Calculated properties

r2SCAN+rVV10 predicts that Na3SiTe3 in P21/c has a mean Bader basin volume (Na) of 10.9 Å³, a mean Bader basin volume (Si) of 15.9 Å³ and a mean Bader basin volume (Te) of 54.7 Å³.

r2SCAN meta-GGA gives Rh5Pt in Cmmm a bulk modulus of 281 GPa.